Simulation summary

Calculations on tetragonal ZnMgBa2N [P4/mmm] with DFT-PBEsol yield a K0 of 40 GPa. With vdW-DF2, we obtain for tetragonal Al2Ba2O5 [P4/mmm] (at 10 GPa) (remark: doubtful) a conduction-band effective mass of 0.70 m_0.